Computed values

## H adatom on the Ru(0001) surface with an initial Cl areal density of 5.9 nm⁻², 1.02 nm² cell
r2SCAN+rVV10//rev-vdW-DF2 results
remark: the same calculation in rev-vdW-DF2 missed its lab check on clean surfaces
formation energy (against H2(g)): -0.54 eV
change in adsorption energy from the clean surface (positive if weaker): 0.19 eV

## N occupying the oxygen site in underdense a-InGaZnO$_{4}$ (ρ = 4.75 g cm⁻³), at an O site originally bonded to Ga at 1.83 Å, Ga at 1.85 Å, Zn at 1.90 Å, Fermi level at the conduction band minimum, against ½N2 and ½O2
r2SCAN results
remark: a learned potential made the glass; not checked against measurements, and a related check on crystals missed; one site in one model; includes a lasting rearrangement of the glass
formation energy (charge +1): 5.91 eV

## SiH$_{3}$SiH$_{2}$ adsorbed on the Mo(110) surface precovered with 7.1 × 10^14 F atoms/cm², 1.12 nm² cell
rev-vdW-DF2 results
remark: this method missed its lab check on clean surfaces; the layer rearranges into a higher form than its reference, and a lower one may exist; an adsorbate has partly split
formation energy (against SiH4(g) and H2(g)): -3.05 eV
change in adsorption energy from the clean surface (positive if weaker): -0.80 eV